Computed values

Al substituting for Ru at the coincidence interface of RuAl(110) with Si-terminated 3C-SiC(111), most stable site, one antisite atom per 1.64 nm², matched at 13:20 surface cells, rotated by 16.1°, SiC strained by 0.8% and -1.3% | DFT-r2SCAN (remark: an idealized interface, with no sites tried inside the SiC; the host has moments that may be an artifact) | site volume of the Al antisite atom by Voronoi analysis: 14.8 Å³